Computed values

## amorphous SiO2 surface with OH at an areal density of 4.1 nm⁻², Al atom (bonded to 3 O of the surface) of the adsorbed product of the step O-H* + (O)2AlMe* → (O)3Al* + CH4 (earlier: AlMe3 monomer binds at O-H and loses Me as CH4, then the grafted group loses Me as CH4 to another O-H), surface concentration Γ = 0.69 nm⁻²
HSE06 ΔSCF on r2SCAN+rVV10 geometries results
remark: its lab check passed, but had no case like this; one small patch, and a learned potential made the glass; the surface is metastable, as it has a lower form; its calibration, in a metal, may not carry over; the product may have lower forms
E_B(Al 2p3/2) (adsorbate-free surface E_vac = 0, calibrated to one experimental line): 81.73 eV